{"formula": "BeZnTe2", "sg": "No. 122", "xc": "WC", "electron effective mass [m_e]": 0.34}
{"formula": "HfSSe", "sg": "P3m1", "case": "at 8 GPa", "xc": "r²SCAN+D3(BJ)", "cell volume per atom [Å³/atom]": 20.5}